- CdAgKSe2 in P-1, lithium atom occupying a silver lattice site (site 2 of 2), 1-in-6 replacement: HSE06 (remark: doubtful: it includes the strain energy of another functional's geometry) substitution energy -1.3 eV
- Zn2RhTi3 in P4mm, mercury atom occupying a zinc lattice site (next to 1 Rh, 9 Ti and 4 Zn), 1-in-8 replacement: HSE06 substitution energy 0.3 eV
- Y4AsSe3 in Cmmm, iodine atom occupying a selenium lattice site (site 1 of 2), 1-in-12 replacement: SCAN+rVV10 (remark: doubtful: it includes the strain energy of another functional's geometry) substitution energy 2.4 eV
- Ni6CuAl5 in C2/m, Fe substituting for Ni (next to 7 Al, 1 Cu and 6 Ni), 1 in 12: r2SCAN substitution energy 1.2 eV
- Ba3Ca in C2/m, La substituting for Ca, 1 in 8: PBEsol substitution energy 0.5 eV
- B1 gallium nitride, hafnium atom occupying a gallium lattice site, 1-in-27 replacement: r2SCAN+SOC substitution energy -2.8 eV
- InCdLiSe3 in Cm, phosphorus atom occupying a selenium lattice site (next to 1 Cd, 2 In and 1 Li), 1-in-18 replacement: HSE06 (remark: doubtful: it includes the strain energy of another functional's geometry) substitution energy 2.7 eV
- L12 Pd3Ti in Pm-3m, gold atom occupying a titanium lattice site, 1-in-8 replacement: LDA (remark: doubtful: it includes the strain energy of another functional's geometry) substitution energy 1.9 eV
- tetragonal Fe2B in I4/mcm, Au substituting for Fe, 1 in 16: r2SCAN substitution energy 2.0 eV
- PtPd5Cu6 in C2/m, Au substituting for Cu (next to 6 Pd and 2 Pt), 1 in 18: PBEsol substitution energy 0.4 eV
- ZrHf3C2 in R-3m, scandium atom occupying a hafnium lattice site, 1-in-12 replacement: BEEF-vdW (remark: doubtful: it includes the strain energy of another functional's geometry) substitution energy 0.3 eV
- La6P5S in C2/m, yttrium atom occupying a lanthanum lattice site (site 2 of 2), 1-in-18 replacement: PBEsol substitution energy 0.0 eV
- GaAlCl4 in P21/c, Se substituting for Cl (site 2 of 4), 1 in 16: SevenNet-0 (machine-learned potential) (remark: doubtful: it includes the strain energy of another functional's geometry) substitution energy 2.1 eV
- SrAuAs in P-6m2, Cu substituting for Au (site 2 of 2), 1 in 12: SevenNet-l3i5 (machine-learned potential) substitution energy 0.4 eV
- CoRu3V4 in P4/mmm, iron atom occupying a ruthenium lattice site (8-fold site), 1-in-12 replacement: PBEsol substitution energy 0.0 eV
- CsRb3Cu2P2 in Pm, Ba substituting for Cs, 1 in 4: mBEEF (remark: doubtful: it includes the strain energy of another functional's geometry) substitution energy 0.3 eV
- AuInBaGe2 in I4mm, tin atom occupying a germanium lattice site, 1-in-10 replacement: HSE06 (remark: doubtful: it includes the strain energy of another functional's geometry) substitution energy -0.2 eV
- SnCa2GeSe4 in P2/m, aluminum atom occupying a germanium lattice site, 1-in-4 replacement: SG4 (remark: doubtful: it includes the strain energy of another functional's geometry) substitution energy 0.2 eV
- Zn3Hg4Se2Te5 in Cm, lithium atom occupying a mercury lattice site (site 3 of 4), 1-in-12 replacement: optB88-vdW (remark: doubtful: it includes the strain energy of another functional's geometry) substitution energy -1.5 eV
- Hf2SSe3 in P2/m, phosphorus atom occupying a sulfur lattice site, 1-in-4 replacement: r2SCAN+D3(BJ) substitution energy 2.7 eV
- wurtzite indium phosphide in P63mc, germanium atom occupying a phosphorus lattice site, 1-in-18 replacement: AM05 (remark: doubtful: it includes the strain energy of another functional's geometry) substitution energy 1.5 eV
- Ni3IrSi4 in R3, manganese atom occupying a nickel lattice site, 1-in-12 replacement: MACE-MPA-0 (machine-learned potential) substitution energy -0.2 eV
- LiSr2SiO4F in P21/m, Pt substituting for Li, 1 in 4: PBEsol substitution energy 6.4 eV
- Cu2MgSiS3Se in Cm, bromine atom occupying a sulfur lattice site (site 2 of 2), 1-in-12 replacement: PBEsol substitution energy 1.7 eV
- AlGa3Sb4 in Pm, nickel atom occupying an aluminum lattice site, 1-in-4 replacement: r2SCAN+rVV10 substitution energy 1.5 eV
- chalcopyrite cadmium tin arsenide, phosphorus atom occupying an arsenic lattice site, 1-in-20 replacement: r2SCAN substitution energy 0.1 eV
- Ru2NaKO6 in C2/c, cesium atom occupying a potassium lattice site, 1-in-4 replacement: PBEsol (remark: not the ground state; doubtful: two programs disagree under PBEsol) substitution energy 0.2 eV
- Hf6RhSn2 in P-62m, Nb substituting for Hf (13-fold site), 1 in 18: r2SCAN substitution energy 0.5 eV
- γ′-trinickel aluminide in Pm-3m, gold atom occupying a nickel lattice site, 1-in-24 replacement: rev-vdW-DF2 (remark: doubtful: it includes the strain energy of another functional's geometry) substitution energy 0.4 eV
- stannite-type HgCu2GeS4, molybdenum atom occupying a mercury lattice site, 1-in-4 replacement: SevenNet-l3i5 (machine-learned potential) substitution energy 0.6 eV
- epsilon-tantalum nitride in P-62m, iridium atom occupying a tantalum lattice site (6-fold site), 1-in-18 replacement: SevenNet-l3i5 (machine-learned potential) substitution energy 5.0 eV
- güggenite (Cu2MgO3), aluminum atom occupying a magnesium lattice site, 1-in-8 replacement: HSE06 (remark: doubtful: the cells may differ in a second way, such as a distortion that only some of them made, so their differences needn't come from the stated change) substitution energy -1.5 eV